Within DFT-r2SCAN, the La-Tl-Sn compound LaTl2Sn in P4/mmm is found to have a nearest neighbours (La–Sn) of 3.39 Å and a nearest neighbours (Tl–Tl) of 3.39 Å.
the Ni-Sn compound Ni8Sn in I4/mmm was studied in DFT-r2SCAN, where its net spin moment (with spin-orbit coupling) equals 3.50 μB per formula unit.
Within DFT-r2SCAN, SnCsPO4 in Pnma is found to have an energy above hull of 0.0 meV/atom, a cohesive energy of 4.84 eV/atom, a density of 4.15 g/cm³ and a formation energy with spin-orbit coupling of -2.171 eV/atom.
the cerium ruthenium silicide CeRu3Si2 in P6/mmm was studied in DFT-r2SCAN, where its formation energy equals -0.69 eV/atom.